First-principles data

r2SCAN+rVV10 predicts that a short-circuited Mo(110)/Hf0.5Zr0.5O2(001)/Mo(110) capacitor with a polar Pca2_1 film (8 cation planes thick, ordered alloy, bcc Mo strained to fit the film, abrupt single-domain model, polarization counted from cubic fluorite, with Mo in place of all the outermost cations and 1 O added for each outermost cation at its top interface, polarized toward the top interface, planes counted from the interface that the polarization points away from) (remark: not checked against measurements) has an out-of-plane polar displacement of cations relative to anions in cation layer 8 of 0.26 Å.